First-principles data

At the r²SCAN+rVV10 level, tetragonal thallium monosulfide (I4/mcm) (remark: without LO-TO splitting) shows a highest phonon wavenumber at q = 0 (without LO–TO splitting) of 304 cm-1. At the r²SCAN+U level, quadruple perovskite CaCu3Mn4O12 (remark: without LO-TO splitting) shows a highest phonon wavenumber at q = 0 (without LO–TO splitting) of 680 cm-1. At the r²SCAN+rVV10 level, Ba2CaIn2As4 (C2/m) (remark: without LO-TO splitting) shows a highest phonon wavenumber at q = 0 (without LO–TO splitting) of 229 cm-1. At the r²SCAN+rVV10 level, CrZr6I12 (R-3) (remark: without LO-TO splitting) shows a highest phonon wavenumber at q = 0 (without LO–TO splitting) of 375 cm-1. According to DFT-r2SCAN, Gd3AlCrS7 (P1) (remark: without LO-TO splitting) has a highest phonon wavenumber at q = 0 (without LO–TO splitting) of 480 cm-1. At the r²SCAN+rVV10 level, CsTmZnTe3 (Cmcm) (remark: without LO-TO splitting) shows a highest phonon wavenumber at q = 0 (without LO–TO splitting) of 192 cm-1. At the r²SCAN+rVV10 level, C6H6Cl2FeN2S2 (C2/c) (remark: has imaginary modes; without LO-TO splitting) shows a highest phonon wavenumber at q = 0 (without LO–TO splitting) of 3240 cm-1. According to DFT-r2SCAN, Cs2ZnH4 (Pnma) (remark: without LO-TO splitting) has a highest phonon wavenumber at q = 0 (without LO–TO splitting) of 1530 cm-1.